Calculations on gaseous InCl2(NEt2) (name: dichloro(diethylamido)indium) with G0W0@ωB97X-D3(BJ)//ωB97X-D3(BJ) yield a binding energy of occupied level 1, counted from the highest, with levels of like energy grouped of 8.7 eV.
Calculations on the reaction Hf* + 4 F* + 2 CH4(g) → Hf vacancy + HfF2(CH3)2(g) + 2 HF(g) at a top Hf atom (originally bonded to 6 F) on HfF4(-111) (1.78 nm² cell) with RPBE//r²SCAN+rVV10 (remark: r2SCAN+rVV10 missed its lab check on which materials etch) yield an overall reaction energy per atom removed of 5.71 eV.
With r²SCAN-D4/SMD//B3LYP-D4 with no outer waters, we obtain for the aqueous conversion of [Ag(C10H12N2O8)(H2O)]³⁻ (roughly trigonal bipyramidal, singlet, ligand bound by 2 amine N and 2 carboxyl O) to [Ag(C10H12N2O8)]³⁻ (trigonal bipyramidal, singlet, ligand bound by 2 amine N and 3 carboxyl O) (balanced by liquid water; ligand, in any protonation state: ethylenediaminetetraacetate) (remark: not checked against measurements) a standard Gibbs energy difference (products − reactants) at 25 °C of 2.7 kJ mol⁻¹.
With RPBE//rev-vdW-DF2, we obtain for the decomposition of *Mo(C$_{6}$H$_{6}$)$_{2}$ to *Mo(C$_{6}$H$_{6}$) and *C$_{6}$H$_{6}$ on CO-modified Mo(110) (CO coverage 9.1 nm⁻²) (simulation cell of 1.75 nm² in the surface plane) (remark: the program warned about an electronic state; the barrier may be too high, as the path starts above the reactants' lowest state; the path may rise further; only an estimate, as no saddle converged; the reactant is unbound in this method, so this means little) an activation energy (E$_{a}$) relative to the adsorbed reactant state of 1.15 eV.
With HSE06, we obtain for C on Si's site next to interstitial Cl in diamond cubic Si (space group Fd-3m) (net spin 1 μB at charge 0 and 0 μB at charge -1, in a metastable form at charge 0) (remark: it has rearranged away from the named sites) an acceptor level (−1/0) above E$_{v}$ of 1.00 eV and an acceptor level (−1/0) below E$_{c}$ of 0.14 eV.
Calculations on the (Zr$_{\mathrm{Hf}}$ + Ta$_{\mathrm{Hf}}$) complex in ferroelectric orthorhombic HfO$_{2}$ (charge 0, spin 1/2, about C1 symmetry, nucleus: O with 3 Hf at 2.12 to 2.24 Å and 1 Ta at 2.13 Å, 2.13 Å from the atom with the most spin) with HSE06 (remark: the electron may be partly the host's own) yield an a$_{iso}$(¹⁷O) of 1.05 MHz, an anisotropic part b of the ¹⁷O hyperfine interaction (A∥ = a$_{iso}$ + 2b) of -4.46 MHz, an eQV_zz/h at the ¹⁷O nucleus of -1.85 MHz, a quadrupolar asymmetry parameter η$_{Q}$ of 0.72, an atomic spin population (Voronoi partitioning) of 0.040 electrons and a p-projected spin magnetization within the atom's PAW sphere of 0.009 electrons.
Calculations on the (O$_{\mathrm{i}}$ + Mo$_{\mathrm{In}}$) complex in bixbyite In$_{2}$O$_{3}$ (charge +3, on the In site with 6 O at 2.13 to 2.23 Å, atom: In with 6 O at 2.08 to 2.41 Å, 3.3 Å from the defect) with HSE06 ΔSCF on r²SCAN geometries (remark: such values missed their lab check, which had only other elements) yield an In 3d core-level shift relative to the same site in the perfect crystal of 1.29 eV and an In 3d binding energy minus its site-averaged value in the defect-free lattice of 1.31 eV.
With HSE06 on r²SCAN geometries, we obtain for an O atom (bonded to 3 Ga at 1.87 to 2.07 Å) in amorphous Ga$_{2}$O$_{3}$ (sample 7, generated by quenching, no defect introduced) (remark: such values missed their lab check; a learned potential made the glass; the sign means little, as η is near 1) a ¹⁷O C_Q of -4.81 MHz.
With rev-vdW-DF2, we obtain for the saddle point for F migration into the Ru(0001) surface (the most weakly bound atom of an adsorbed layer of 5.2 F atoms/nm² (3 per cell), with the others left on the surface, between its most stable site on the surface and that 2.15 to 4.3 Å deep) (remark: the saddle leads to a state with a displaced host atom; the saddle leads to a state with another adatom moved) a lower of the two F vibrational frequencies perpendicular to the path (host atoms fixed) of 427 cm⁻¹ and a frozen-host vibration frequency of the fluorine atom for the harder of its two modes transverse to the path of 548 cm⁻¹.
With RPBE, we obtain for O$_{\mathrm{i}}$ in orthorhombic ZrSi$_{2}$ (space group Cmcm) (remark: not checked against measurements) a ΔE$_{f}$ relative to the most stable O site (Si-rich limit set by E$_{f}$ = 0 for a native defect) of 0.63 eV.
Calculations on the (Ti$_{\mathrm{Zr}}$ + F$_{\mathrm{O}}$) complex in monoclinic ZrO$_{2}$ (space group P2$_{1}$/c) (charge -1, spin 1, on the O site with 3 Zr at a mean 2.09 Å, about C1 symmetry, nucleus: Ti with 6 O at 2.14 to 2.29 Å and 1 F at 2.20 Å, part of the defect and with the most spin) with HSE06 (remark: not checked against measurements) yield an e²qQ/h of ⁴⁷Ti of 19.6 MHz and a quadrupolar asymmetry parameter η$_{Q}$ of 0.77.
With r²SCAN, we obtain for an O atom (bonded to 2 In and 2 Zn; 3.33 Å from the defect) at an O vacancy (charge +2; the missing O was bonded to 2 In and 2 Zn; nearest metals Zn at 2.4 Å, In at 2.5 Å, Zn at 2.7 Å, In at 2.8 Å and Zn at 2.9 Å) in amorphous ternary oxide containing indium and zinc in a mole ratio of 1 to 1 (remark: not checked against measurements; a learned potential made the glass; without the cell's charged background, about 0.2 eV higher per unit of positive charge; with the core hole its sign may differ) an O 1s binding energy shift in the initial-state approximation, relative to the O mean in the pristine film of -0.01 eV and an initial-state contribution to the O 1s binding energy shift, referenced to the same atom with no defect present of 0.11 eV.
With rev-vdW-DF2, we obtain for CH3 adsorbed on Rh(211) precovered with 1.7 acac per nm² (1.78 nm² cell, acac: acetylacetonate) (remark: this method missed its lab check on clean surfaces) an E$_{ads}$ (negative if bound) of -2.42 eV.
With HSE06+D3(BJ), we obtain for an O vacancy near the interface between amorphous Al$_{2}$O$_{3}$ and monolayer WSe$_{2}$, Al$_{2}$O$_{3}$ on top (d = 4.8 Å from interface 1 into a-Al$_{2}$O$_{3}$, local coordination 3 × Al) (remark: one site in one model; one charge is only metastable; includes a wider rearrangement of the stack; a lower structure may be missing; this method missed its lab check; includes rebonding) a ΔQ between the relaxed geometries of charge states +2 and +1 of 13.6 amu^½ Å.
Calculations on dissolved Na in HfB2 (space group P6/mmm) (rich limits set by the pure elements or spontaneous vacancies, ignoring other compounds) with RPBE on r²SCAN geometries (remark: not checked against measurements; may not be converged with the cell's size; this route is in doubt) yield an equilibrium activation energy for diffusion by the interstitial mechanism, relative to its most stable site (Hf-rich limit) of 9.41 eV and an equilibrium activation energy for diffusion by the interstitial mechanism, relative to its most stable site (B-rich limit) of 12.34 eV.
Calculations on the reaction HF* → F* + H* on Si-terminated Mo3Si(110) precovered with 8.9 F per nm² (1.35 nm² cell) with optB88-vdW//rev-vdW-DF2 (remark: not checked against measurements; the surface itself rearranges) yield a ΔE$_{rxn}$ (species adsorbed separately) of -0.42 eV.
With HISS, we obtain for a vacancy on the Ga site near the interface of SiO$_{2}$ and GaN (1-100) (in GaN, 6.2 Å from interface 2, bonded to 4 N atoms) (remark: one site in one model; a metastable level in HSE06; the defect moves or rebonds away from this site; a broken-symmetry spin state; the same calculation in HSE06 missed its lab check) a (+2/+1) charge transition level above the VBM of GaN of 0.68 eV.
Calculations on the reaction O-GeMe3* + O3 → O-GeMe2(OOOMe)* (oxidant's insertion; following O-H* + GeMe4 → O-GeMe3* + CH4; the grafted Ge is bonded to one O of the surface) on α-cristobalite SiO2(101) with 4.9 single silanols per nm² (1.63 nm² cell) with transition-state theory on r²SCAN+rVV10 (remark: not checked against measurements; one determinant describes ozone poorly) yield a log10 of the number of barrier crossings per second per free site from the gas at 1 Torr, 100 °C of -6.8, a log10 of the number of barrier crossings per second per free site from the gas at 1 Torr, 200 °C of -5.0, a log10 of the number of barrier crossings per second per free site from the gas at 1 Torr, 300 °C of -3.8, a log10 of the number of barrier crossings per second per free site from the gas at 1 Torr, 400 °C of -2.9, a common logarithm of the rate constant in s⁻¹ for the adsorbed reactant to cross the barrier at 100 °C of -0.2 and a common logarithm of the rate constant in s⁻¹ for the adsorbed reactant to cross the barrier at 200 °C of 2.2.
With r²SCAN, we obtain for one oxygen atom introduced into the amorphous Cu$_{50}$Zr$_{50}$ structure (one cell, lowest-energy site, Zr neighbor distances 2.26, 2.26, 2.30, 2.34, 2.37, 2.40 Å) (remark: a most stable site has a host atom moved to another place, and a lower one may have been missed; a learned potential made the glass) a lowest of the three local vibrational mode (LVM) frequencies of O in the frozen host of 313 cm⁻¹, a second-highest of the three vibrational frequencies of O in the frozen host of 341 cm⁻¹ and a ν$_{max}$ of the three O modes (host fixed) of 369 cm⁻¹.
With RPBE//rev-vdW-DF2, we obtain for the reaction Ni(CH2CHCH2)2* → Ni(CH2CHCH2)* + CH2CHCH2* on Ni-terminated δ-Ni2Si(100) (axes b < a < c) precovered with 13.4 Si per nm² (simulation cell of 1.05 nm² in the surface plane) (remark: the surface itself rearranges) an activation energy (E$_{a}$) relative to the adsorbed reactant state of 0.60 eV and a transition-state level on the energy profile, with the gas-phase reactant as zero of -1.22 eV.
Calculations on the etch step NF3(g) → 3 F (each on 3 Ti) + N (on 3 Ti) (NF3 breaking its N-F bond) on unpassivated TiN(111) terminated by Ti (lateral cell area of 0.93 nm²) with r²SCAN+rVV10 (remark: not checked against measurements; no saddle was found; r2SCAN+rVV10's magnetism here may be an artefact) yield a forward activation energy, relative to the initial state (IS) of 0.00 eV.
Calculations on the elementary step SiI$_{3}$CH$_{2}$CHCH$_{2}$* → CH$_{2}$CHCH$_{2}$* + SiI$_{3}$* over (Ni,Si)-terminated NiSi(010) indexed with b < a < c with harmonic transition-state theory on RPBE//rev-vdW-DF2 (remark: only an estimate, as no saddle converged) yield a log10(k$_{f}$/s⁻¹) at 200 °C of 4.7, a log10(k$_{f}$/s⁻¹) at 300 °C of 6.4, a log10(k$_{f}$/s⁻¹) at 400 °C of 7.5 and a log10 of the reactive sticking coefficient at 300 °C of -9.5.
Calculations on a C atom (in C4H12N2Si; bonded to 3 H and N; one of 3 alike) of the adsorbed product of the step N-SiH(NMe2)2* + H → N-SiH(NMe2)(NMeCH2)* + H2 (earlier: SiH(NMe2)3 binds at N-H and loses NMe2 as HNMe2) on β-Si$_{3}$N$_{4}$(0001) surface with 6.0 NH$_{2}$ and 6.0 NH groups per nm² (θ = 0.67 nm⁻²) with r²SCAN ΔSCF on r²SCAN+rVV10 geometries (remark: not checked against measurements; the product may have lower forms) yield a C 1s XPS chemical shift vs. gas-phase SiH[N(CH3)2]3 (C bonded to 3 H and N) of -1.01 eV, a C 1s XPS binding energy shift due to initial-state effects, relative to C attached to 3 H and N in 3DMAS vapor of -0.29 eV and a core-hole screening contribution to the carbon 1s shift relative to C bonded to 3 H and N in gaseous SiH(NMe2)3 of -0.72 eV.
Calculations on (10-10) cleavage with Li occupying interstitial sites on the fracture plane in hexagonal GaN (space group P6$_{3}$mc) (wurtzite-type, Li sheet concentration 1.51 nm⁻², i.e. 1 per 4 (1×1) cells of the plane, no net charge, original interplanar gap of 1.84 Å at the cut, each half ending in Ga and N, Li at the surface following cleavage and relaxation) with r²SCAN yield a q$_{Bader}$(Li) of 0.90 e, a shortest Li-N interatomic distance of 2.008 Å, a Li height above the topmost host atom of 1.31 Å and a μ(Li) of 0.00 μB.